DFT results

rev-vdW-DF2 run on bare Ni(111) surface, ordered monolayer of the thiol C11H22S (R-SH → RS* + ½ H2, R = undec-10-enyl), packing density 4.81 molecules/nm², 1 per supercell (remark: not checked against measurements; uncertain by about 0.2 μB) finished: change in the ferromagnetic slab's spin moment on coating = -0.5 μB per molecule